Computed values

formula & case & functional & remark & result \\
\hline
F-covered Mo(110) (3.6 F atoms per nm² on the terrace) & etch step *MoF2 + *F → MoF3(g) (the Mo is an adatom, and takes F from the terrace), 1.12 nm² surface cell & r²SCAN+rVV10 & not checked against measurements; a structure isn't fully relaxed & reverse reaction barrier with the products still adsorbed 0.09 eV \\
SiH2Cl2 on unpassivated GaAs(110) & coverage 0.74 per nm², reacted: split into SiH2Cl (on As) and Cl (on Ga), 1 Si-Cl bond opened & r²SCAN+rVV10 & this method missed its lab check; other products may be lower & reactive chemisorption energy, gas-phase reference (negative = exothermic) -1.13 eV \\